Computed values

Hf3MnPt12 (P4/mmm, #123) was studied in DFT (r2SCAN), where its atomic volume equals 15.8 Å^3/atom.

Within r²SCAN shifted to the HSE06 gap, FrTlF2 (C2/m) is found to have a refractive index extrapolated to infinite wavelength of 1.76, a high-frequency relative permittivity of 3.10, an index of refraction at 589 nm of 1.80, a double refraction at long wavelengths of 0.016, a birefringence at a wavelength of 589 nm of 0.020 and a constringence of 28.

Within r²SCAN+rVV10, Cs2CeSm2S6 (C2/m) is found to have a hole effective mass m_h* at 19° from [100] of 1.2 m_e, a hole effective mass along b of 2.1 m_e and a hole eff. mass (19° from ab-plane normal) of 5.4 m_e.

Within r²SCAN+rVV10, C30H38S12 (P-1, #2) is found to have a calculated bandgap energy of 1.58 eV.

Within DFT (r2SCAN), TaNb2W (F-43m) is found to have a bulk elastic modulus of 215 GPa.

C16H20O2S (P-1, #2) was studied in r²SCAN+rVV10, where its density of states effective mass for electrons equals 6.7 m_e, its effective density of states in the conduction band at 300 K equals 4.4e+20 per cm³, its energy of the next conduction band above the lowest one equals 0.00 eV, its hole effective mass equals 24 m_e, its m_dh* equals 14 m_e and its effective valence band density of states (300 K) equals 1.4e+21 per cm³.

Within r²SCAN+rVV10, C4H4BrN2O3Rb (P21/c) is found to have an electron band mass of 8.10 m_e.

Within DFT (r2SCAN), CsPm3F10 (Fm-3m, #225) (remark: 4f levels left out) is found to have an E_above_hull of 0.0 meV atom⁻¹ and a ρ of 5.77 g/cc.

K2GeBr4 (Fdd2) was studied in r²SCAN+rVV10, where its average QTAIM charge of K equals 0.85 e, its average QTAIM charge of Ge equals 0.98 e and its average QTAIM charge of Br equals -0.67 e.

TiTa2Sb (P4_2/mmc, #131) was studied in DFT (r2SCAN), where its ρλ along the worst axis equals 15.7 ×10⁻¹⁶ Ω m².

Mg2RhGe (P63/mmc) was studied in DFT (r2SCAN), where its density of states at the Fermi energy equals 0.23 per eV per atom.

Within DFT (r2SCAN), LaRh3GaB (Cmcm, #63) is found to have a Ga 4s electron count per atom (filled states) of 1.2, a mean energy of the filled gallium 4s states measured from the Fermi level of -6.76 eV, a Ga 4p electron count per atom (filled states) of 2.1, a mean energy of the filled gallium 4p states measured from the Fermi level of -2.75 eV, a B 2p electron count per atom (filled states) of 2.2 and a mean energy of the filled boron 2p states measured from the Fermi level of -4.56 eV.

CaRuRh2Ga4 (R-3m, #166) was studied in DFT (r2SCAN), where its ε_2^inter(0.5 eV) equals 22, its ε_2^inter(0.75 eV) equals 33, its ε_2^inter(1 eV) equals 21, its ε_2^inter(1.25 eV) equals 22, its ε_2^inter(1.5 eV) equals 22 and its ε_2^inter(2 eV) equals 18.

Within r²SCAN+rVV10, PbYGaCl6 (P42nm) is found to have a Ga 4p electron count per atom (filled states) of 0.8, a Cl 3p electron count per atom (filled states) of 5.4 and a VBM-referenced center of mass of the occupied Cl 3p partial DOS of -2.62 eV.

Na17Al5O16 (Cm, #8) was studied in r²SCAN shifted to the HSE06 gap, where its index of refraction at 589 nm for light polarized 14° from the c-axis equals 1.57, its n (λ = 589 nm, E at 44° to a) equals 1.58 and its refractive index at 589 nm for light polarized along b equals 1.59.

Within DFT (r2SCAN), Li2SmSbSe4 (P2/m) is found to have an atomic volume of 23.8 Å^3/atom.

Within DFT (r2SCAN), Mg4Ni2Ga3 (C2/m, #12) is found to have a reflectivity at 450 nm of 54 %, a reflectivity at 550 nm of 54 %, a reflectivity at 633 nm of 61 % and a reflectivity at 650 nm of 63 %.

Y8Sn5Ge (I-4) was studied in DFT (r2SCAN), where its average QTAIM atomic volume of Y equals 18.1 Å³, its average QTAIM atomic volume of Sn equals 42.2 Å³ and its average QTAIM atomic volume of Ge equals 37.4 Å³.

PtInGa2 (Cmcm) was studied in DFT (r2SCAN), where its ρλ along the worst axis equals 18.7 ×10⁻¹⁶ Ω m².

Cs2CdZn3F12 (R-3m) was studied in DFT (r2SCAN), where its free-carrier plasma frequency equals 1.51 eV, its v_F,rms equals 2.47 ×10⁵ m/s, its figure of merit ρ_0λ equals 57.7 ×10⁻¹⁶ Ω m², its smallest intraband plasma frequency equals 1.21 eV, its max. plasma freq. equals 1.64 eV and its resistivity–mean free path product along the best axis equals 52.5 ×10⁻¹⁶ Ω m².

Ca2La3Sn4 (P2_1/c, #14) was studied in DFT (r2SCAN), where its distance between nearest tin atoms equals 3.01 Å, its first-neighbor distance r(La–Sn) equals 3.20 Å and its first-neighbor distance r(Ca–Sn) equals 3.38 Å.

Within DFT (r2SCAN), Cu2Mo3Se4 (P-1, #2) (remark: metallic, and in good metals electrons carry most of the heat) is found to have a B/G of 2.06, a P-wave velocity V_P of 3.55 km s⁻¹, a v_t of 1.92 km s⁻¹, a mean sound speed of 2.15 km s⁻¹, a Debye characteristic temperature of 237 K and a glass limit of κ_lat of 0.57 W/(m K).

Within DFT (r2SCAN), Ca2Ni4Ga3Ge (P-4m2) is found to have a ρλ along the worst axis of 25.4 ×10⁻¹⁶ Ω m² and a spin polarization P of the electric current of 17 %.

Mg2ZrPt3 (P4/mmm) was studied in DFT (r2SCAN), where its density of states at the Fermi energy equals 0.35 per eV per atom.